DFT results

With r2SCAN+rVV10, we obtain for KF·2H₂O (Pmc2₁, no. 26) a bulk modulus of 26 GPa.
With r2SCAN+U, we obtain for PuNbO₆ (R-3, no. 148) an energy of formation of -2.42 eV per atom.
With DFT (r2SCAN), we obtain for CaAu₂Ga (Pnma, no. 62) a quadrupole coupling size (Ga) of 23.9 MHz and a highest NQR line (Ga) of 12.0 MHz.
Calculations on Ba₂MgAl₂Sb₄ (C2/m, no. 12) with r2SCAN+rVV10 yield a field gradient Vzz (Ba) of -1.68 ×10²¹ V/m², a field gradient's asymmetry (Ba) of 0.07, a quadrupole coupling size (Ba) of 9.58 MHz, a highest NQR line (Ba) of 4.79 MHz, a field gradient Vzz (Mg) of 2.28 ×10²¹ V/m² and a field gradient's asymmetry (Mg) of 0.05.